DFT results

compound	space group	functional	formation energy from the elements [eV atom⁻¹]
trigonal Bi2Mg6O9 (bismuth magnesium oxide)	P-3	DFT (r2SCAN)	-2.4
Mg2AsN3	Cmc21	r2SCANh	-0.7
orthorhombic Gd-Ga compound GdGa	Cmcm	DFT (r2SCAN)	-0.7
cubic Mo3CdCuNa3O12	Ia-3	DFT (r2SCAN)	-2.0
orthorhombic BaB2O4	Pbcn	DFT (r2SCAN)	-2.9
triclinic ReTeSe	P-1	r2SCAN+rVV10	-0.3
rhombohedral InNbO3 (indium niobium oxide)	R-3	r2SCAN+rVV10	-2.3
triclinic Mo9O23F8	P1	r2SCAN+U+rVV10	-2.0